{"compound": "biaxially strained (−1.5%) clean Si(001)-(2×1)", "system": "reaction SiH4(g) → SiH3* + H* (dissociative adsorption) at the two atoms of one dimer (bare Si and bare Si), 2.29 nm² surface cell", "method": "transition-state theory on rev-vdW-DF2//r2SCAN+rVV10", "remark": "r2SCAN+rVV10 missed its lab check on barriers", "log10 of the rate constant of crossing the barrier in s⁻¹ (from the adsorbed state, 800 °C)": 10.4}
{"compound": "H-covered Si(001)-2×1, with its top layer of Ge", "system": "reaction H* + H* → H2(g) (recombinative desorption; both atoms leave one Ge atom) with both atoms from the first of two neighbouring top atoms that aren't dimerised (GeH-H and GeH-H), 2.36 nm² surface cell", "method": "transition-state theory on HSE06-D3(BJ)//r2SCAN+rVV10", "remark": "r2SCAN+rVV10 missed its lab check on barriers", "log10 of the rate constant of crossing the barrier in s⁻¹ (400 °C)": 1.3, "log10 of the rate constant of crossing the barrier in s⁻¹ (600 °C)": 4.1, "log10 of the rate constant of crossing the barrier in s⁻¹ (800 °C)": 5.9, "log10 of the rate constant of crossing the barrier in s⁻¹ (1000 °C)": 7.2}